Calculated properties

r2SCAN run on diffusion of Zr along the Cu(111)–TaN(0001) coincidence boundary, with N-terminated WC-type TaN, commensurate 4:3 interface supercell, rotated 30°, TaN strained -0.6%/-0.6% (remark: this method missed its lab check; an idealized interface) finished: relative energy of substitutional Zr, referenced to the most stable Zr state there = 0.11 eV, relative energy of the substitutional Zr–vacancy pair on Cu sites, referenced to the most stable Zr state there = 0.00 eV